Calculated properties

A (100) slab of Pb3 Se1 Sn2 Te4 (space group No. 139) (8.9 Å film) was studied in HSE06, where its valence band maximum below the vacuum level equals 4.72 eV.
The (11-20) surface of Mg2Zn3SSe4 (space group R3m) (6.0 Å film) was studied in HSE06, where its valence band maximum below the vacuum level equals 6.46 eV.
Within PBEsol, a (111) slab of Mg8 Si1 Sn3 (space group No. 221) (3.8 Å film) is found to have a valence band maximum below the vacuum level of 3.64 eV.
A (001) slab of La1 O3 Sc1 (space group No. 11) (19.2 Å film) was studied in LDA, where its valence band maximum below the vacuum level equals 5.62 eV.